Computed values

Fm-3m Au(100) on I-4 Cu2ZnGeTe4(001) was studied in r2SCAN+rVV10, where its shortest film–substrate distance equals 2.51 Å and its interface dipole Δ equals -0.192 eV.

Within r2SCAN+rVV10 with HSE06 band edges, Ca2SnO4(101) with a SrGd2O4(001) overlayer (remark: 4f levels left out) is found to have a valence-band offset (SrGd2O4 minus Ca2SnO4) of 0.569 eV and a conduction-band offset (SrGd2O4 minus Ca2SnO4) of 1.18 eV.

a Hf/a-HfSiO4 gate stack was studied in r2SCAN with HSE06 band edges (remark: a learned potential made the glass; doubtful), where its Schottky barrier to the valence band equals 4.94 eV.

Ca3VN3(100) with a Pb(110) overlayer was studied in r2SCAN+rVV10, where its shortest film–substrate distance equals 2.51 Å and its interface dipole Δ equals 1.85 eV.

Pnma Nd2S3(101) on Fm-3m K2Te(110) was studied in r2SCAN+rVV10, where its separation work equals 0.545 J m⁻², its shortest film–substrate distance equals 3.12 Å and its interface dipole Δ equals 0.121 eV.

Within r2SCAN+rVV10 with HSE06 band edges, the TiAl3(112)/Sr3SiO5(110) contact (remark: this method failed a lab check: a barrier's change between two metals on one substrate) is found to have a Schottky barrier to the conduction band of 2.67 eV and a Schottky barrier to the valence band of 2.95 eV.

Within r2SCAN meta-GGA, the GaP(110)–Li interface is found to have an interfacial energy of -2.48 J m⁻².

SrS(100) with an InGaO3(11-20) overlayer was studied in r2SCAN+rVV10 with HSE06 band edges, where its valence-band offset (InGaO3 minus SrS) equals -0.931 eV and its conduction-band offset (InGaO3 minus SrS) equals -1.05 eV.